formula	space group	case	method	remark	result
InAl2As2Sb	I-4m2	on the lattice of InAl2P2Sb	DFT (PBE)	-	hole conductivity effective mass (directional harmonic mean) 0.158 m_0
ScCl3	Pm-3m	-	MS2	doubtful	hole conductivity effective mass (directional harmonic mean) 1.712 m_0
CuAu-ordered InGaP2	P-4m2	-	WC	-	hole conductivity effective mass (directional harmonic mean) 0.172 m_0
La4O4SeS	C2/m	-	DFT (PBE)	-	hole conductivity effective mass (directional harmonic mean) 1.198 m_0; maximum zone-centre vibrational frequency of the computational cell 443.4 1/cm; mixing energy relative to La2O2S and La2O2Se in the P-3m1 structure 4.625 meV per atom